First-principles data

Calculations on B$_{4}$AlSb$_{5}$ (space group No. 44) with PET-OMAD-S (machine-learned potential) yield an atomic volume of 20 Å^3/atom.
With PBEsol, we obtain for BaTaSbO$_{6}$ (space group No. 149) a Θ$_{D}$ (elastic) of 329.2 K.
With PBE, we obtain for ordered Si$_{0.5}$Ge$_{2.5}$N$_{4}$ (space group No. 82) (remark: doubtful) a hole eff. mass (directional harmonic avg.) of 1.458 mₑ.
Calculations on Al substituting for Sn (site 2 of 2) in PbSn2C3 (space group P3m1) (1 in 8) with MACE-MPA-0 (machine-learned potential) yield a substitution energy E$_{sub}$ of -0.8 eV.
Calculations on Heusler MnNi2Sb (space group Fm-3m) with LAK yield a DOS within ~0.4 eV of E$_{F}$ of 0.464 states/eV per atom, a spin polarization P close to the Fermi level of -18.35 % and a largest on-site spin moment of 3.887 μ_B.
With PET-MAD-S 1.6 (machine-learned potential), we obtain for substitutional Sc on the La site in rocksalt LaTe (1-in-16 replacement) a substitution energy E$_{sub}$ of 1.4 eV.
Calculations on AgCuSnSe$_{3}$ (space group No. 8) with PET-MAD-S 1.6 (machine-learned potential) yield a frequency of the lowest Γ-point optical mode (negative values denote imaginary frequencies) of 32.16 1/cm.
Calculations on the TiV$_{3}$O$_{8}$ (001) surface (space group No. 71) (film 9.8 angstroms in thickness) with PBEsol yield a net spin moment of 0.2 μB per atom.
Calculations on the (110) surface of Mg2AuCd (space group Fm-3m) (4.7 Å film) with PBE+D3(BJ) yield a DOS within ~0.2 eV of E$_{F}$ of 0.344 states/eV per atom.
With PBE+D3, we obtain for the ordered Ga$_{0.5}$Al$_{0.5}$Sb (100) surface (space group No. 115) (film 6.5 angstroms in thickness) (remark: doubtful) a WF of 4.7 eV.
Calculations on substitutional O on the N site (site 1 of 3) in HfZrNbN$_{3}$ (space group No. 5) (1-in-15 replacement) with PBE yield a substitution energy E$_{sub}$ of -1.6 eV.
With r2SCAN, we obtain for substitutional Ta on the W site in hP12-WB$_{2}$ (x_Ta = 25%) an a-axis lattice constant of 3.021 Å, a cell length c of 14.11 Å, an average distance from the impurity site to the 10 nearest atoms of 2.394 Å and a per-atom volume change ΔV/V$_{0}$ of 1.559 %.
With PBE, we obtain for the K$_{4}$HgP$_{2}$ (11-20) surface (space group No. 166) (film 8.4 angstroms in thickness) an EA of 2.4 eV.
Calculations on substitutional Al on the Si site in Fe$_{2}$SiO$_{4}$ spinel (1-in-4 replacement) with LDA (remark: doubtful) yield a DOS within ~0.4 eV of E$_{F}$ of 0.463 states/eV per atom and a spin polarization P close to the Fermi level of -70.23 %.
With rev-vdW-DF2, we obtain for ordered Si$_{0.5}$Ge$_{0.25}$Sn$_{0.25}$ (space group No. 8) an enthalpy of formation of 0.1 eV per atom.
With LDA, we obtain for substitutional Mo on the Mn site in BaMn$_{2}$Sb$_{2}$ (space group No. 139) (x_Mo = 25%) (remark: not the ground state) a DOS within ~0.4 eV of E$_{F}$ of 0.797 states/eV per atom, a spin polarization P close to the Fermi level of -17.48 %, a net spin magnetisation per cell of 9.332 μ_B and a largest on-site spin moment of 3.155 μ_B.
With r2SCAN+D3(BJ), we obtain for a neutral Te-on-In antisite defect in InSbTe$_{3}$ (space group No. 160) (35-atom supercell, referenced to the pure elements) (remark: doubtful: it includes the strain energy of another functional's geometry) an E$_{form}$ of 1.4 eV.
With PBEsol, we obtain for neutral Cu at an interstitial site in ScInO$_{3}$ (space group No. 155) (40-atom supercell, referenced to the pure elements) an E$_{form}$ of 3.9 eV.
Measurements on RbScO2 (P63/mmc) find a = 3.25, c = 12.79 Å (β, X-ray diffraction). Calculations on RbScO$_{2}$ (space group No. 194) with PBE yield an a-axis lattice constant of 3.279 Å, a cell length c of 12.87 Å, a ρ$_{calc}$ of 4.504 g cm⁻³, an average distance from each atom to its closest neighbor of 2.348 Å and a minimum atomic pair distance r$_{min}$ of 2.179 Å.
Calculations on a 2D sheet of ordered As$_{2}$Se$_{0.5}$S$_{2.5}$ with PBE yield a mixing energy relative to isostructural As$_{2}$Se$_{3}$ and As$_{2}$S$_{3}$ sheets of -3.044 meV atom⁻¹.
Calculations on the NiSi$_{2}$ (110) surface (space group No. 225) (film 5.8 angstroms in thickness) with PBE yield a specific surface energy of 1.3 J/m^2.
With LDA, we obtain for a neutral Cu-on-Ag antisite in AgCuAl3 (space group P3m1) (30-atom cell) a DOS within ~0.4 eV of E$_{F}$ of 0.308 states/eV per atom.
With PBEsol, we obtain for a neutral Pt-on-In antisite defect (7-fold site) in Pt$_{3}$In$_{7}$ (space group No. 229) (40 atoms/cell) a DOS within ~0.4 eV of E$_{F}$ of 0.338 states/eV per atom.
With r2SCAN, we obtain for the SrPbZrTiO$_{6}$ (100) surface (space group No. 82) (film 8.6 angstroms in thickness) an EA of 3.1 eV.
With PBE, we obtain for the rutile VO$_{2}$ (100) surface (film 9.2 angstroms in thickness) an average distance from each atom to its closest neighbor of 1.843 Å, a slab thickness between the outermost nuclei of 8.846 Å and a minimum atomic pair distance r$_{min}$ of 1.757 Å.
With PBEsol, we obtain for substitutional In on the Sn site in a sheet of SnO (x_In = 25%) (remark: doubtful: the average over energy may be far from the value at the Fermi level itself, and can even change the other way) a DOS within ~0.4 eV of E$_{F}$ of 0.354 states/eV per atom.
Calculations on the Ir$_{2}$ZnSi$_{2}$ (0001) surface (space group No. 164) (film 5.5 angstroms in thickness) with WC (remark: doubtful: it includes the strain energy of another functional's geometry) yield a specific surface energy of 1.3 J/m^2.
Calculations on Sb substituting for Mg in MgZn2O3 (space group P-3m1) (under +3% of biaxial strain in the (0001) plane ({111} on the underlying cubic axes), 1 in 4) with RPBE (remark: doubtful: it includes the strain energy of another functional's geometry) yield a substitution energy E$_{sub}$ of 6.9 eV.
With r2SCAN, we obtain for the Ta$_{3}$WN$_{4}$ (100) surface (space group No. 44) (film 7.3 angstroms in thickness) a DOS within ~0.2 eV of E$_{F}$ of 0.489 states/eV per atom.
Calculations on O substituting for B (site 1 of 2) in NbMoB4 (space group Pmmm) (1 in 16) with PBEsol yield a DOS within ~0.4 eV of E$_{F}$ of 0.370 states/eV per atom.
Calculations on the In$_{2}$AlAs$_{3}$ (11-20) surface (space group No. 156) (film 4.3 angstroms in thickness) with revPBE (remark: doubtful: it includes the strain energy of another functional's geometry) yield a specific surface energy of 0.3 J/m^2.
Calculations on TiMo$_{4}$ (space group No. 69) with EAM (force field) yield an atomic volume of 16 Å^3/atom.